Calculated properties

K2Li4LaAcAs4 (#12), under biaxial strain of +0.5% in the (001) plane by optB86b-vdW → theoretical Eg 1.0 eV